Computed values

## (101)-oriented α-cristobalite SiO<sub>2</sub> with a single-silanol surface concentration of 4.9 × 10¹⁴ cm⁻², C atom (in C4H9AlO; bonded to 2 H and Al) of the adsorbed product of the step O-AlMe(OiPr)* + H → O-Al(OiPr)(CH2)* + H2 (earlier: AlMe2(OiPr) monomer binds at O-H and loses Me as CH4), coverage = 0.61/nm2
r2SCAN+rVV10 results
remark: the product may have lower forms
C-H bond distance: 1.09 angstrom
C-Al bond distance: 1.93 angstrom
height relative to the topmost heavy atom of the surface before adsorption: 2.3 angstrom

## silicon (100) surface (2×1) whose dimers each carry one hydrogen atom and one OH group, with all the groups on the same side of the row, C atom (in a molecule with no bond to the surface; bonded to 3 H and C) of intact adsorbed acetic acid, coverage = 0.85/nm2
r2SCAN+rVV10 results
remark: at best metastable, as a reacted form is lower
C-H bond distance: 1.09 angstrom
bond distance R(C–C): 1.50 angstrom
height relative to the topmost heavy atom of the surface before adsorption: 2.2 angstrom

## hydroxylated (-111) surface of monoclinic HfO<sub>2</sub> with 2.3 terminal and 2.3 bridging OH groups per nm², C atom (bonded to 2 H, N and C; one of 2 alike) of intact adsorbed trimethyl(pyrrolidino)silane, coverage = 0.76/nm2
r2SCAN+rVV10 results
C-H bond distance: 1.09 angstrom
C-N bond distance: 1.52 angstrom
bond distance R(C–C): 1.53 angstrom
height relative to the topmost heavy atom of the surface before adsorption: 1.5 angstrom

## Ru(0001), with a quarter layer of O in hcp hollows (2×2), C atom (bonded to H and 2 C; one of 5 alike) of intact adsorbed aniline, coverage 0.99 per nm²
r2SCAN+rVV10 results
C-H bond distance: 1.08 angstrom
bond distance R(C–C): 1.39 angstrom
height relative to the topmost heavy atom of the surface before adsorption: 2.9 angstrom